CaPu2Se4 in #122; r²SCAN; in-plane (ab) hole effective mass 7.5 m_e; hole effective mass along the c axis 9.2 m_e
NaLuO2 in #166; r²SCAN; in-plane (ab) hole effective mass 1.4 m_e; hole effective mass along the c axis 11 m_e